| compound | space group | theory | remark | computed bandgap [eV] | observed |
|---|---|---|---|---|---|
| Ba2MoO4 | I4/mmm, tetragonal | r2SCAN | - | 0.0 | - |
| Ca2Ge7O16 | P-4b2, tetragonal | DD-r2SCANH with spin-orbit coupling | - | 6.7 | optical gap 5.5 eV (powder, diffuse reflectance) |
| Hf3Al | Cmcm | r2SCAN | - | 0.0 | - |
| α-AlAsO4 | - | evGW0 | - | 8.4 | - |
| CdAlAsSe | R3m, rhombohedral | HSE06+D3 | - | 2.2 | - |
| ZnAlON | Pmn2_1, orthorhombic | DD-RSH-CAM with spin-orbit coupling | - | 4.7 | - |
| NaGdCl4 | P-1, triclinic | HSE06 | - | 5.7 | - |
| La3ZnN | Pnma, orthorhombic | r2SCAN | - | 0.0 | - |
| Ba8Ti3Nb4O24 | P-3m1, trigonal | HSE06 | - | 3.5 | - |
| RbScO2 | P6_3/mmc, hexagonal | DD-r2SCANH with spin-orbit coupling | - | 6.3 | - |
| NaTbSe4 | P4/nbm | HSE06 | 4f levels left out | 1.1 | - |
| Mg14CdAl | P-6m2 | r2SCAN | - | 0.0 | - |
| Mg3SnV16O36 | I4, tetragonal | r2SCAN+U | - | 2.2 | - |
| Fe2(CH4N2S)2(NO)4(S2O3) | P-1, triclinic | HSE06 | - | 3.3 | - |
| AgHg2InSe4 | I-42m, tetragonal | HSE06 | - | 0.4 | - |
| SmRh3 | P6_3/mmc, hexagonal | r2SCAN | 4f levels left out | 0.0 | - |
| RaCrO4 | I4_1/a, tetragonal | HSE06 | - | 4.2 | - |
| Sr3Lu4O9 | R32 | HSE06 | - | 4.7 | - |
| GdBO3 | C2/c, monoclinic | r2SCAN | - | 4.9 | - |
| Sc3AsTe3 | I4_132, cubic | r2SCAN+rVV10 | - | 0.0 | - |
| Tl2MoOF5 | I4mm, tetragonal | HSE06+D3 | - | 3.1 | - |
| K3Bi2I6Br3 | P2_1/c, monoclinic | HSE06 | - | 3.2 | - |
| alacranite (As8S9) | - | evGW0 | - | 3.0 | - |
| Ba6Al2O8(O2) | I4/m, tetragonal | HSE06 | - | 3.8 | - |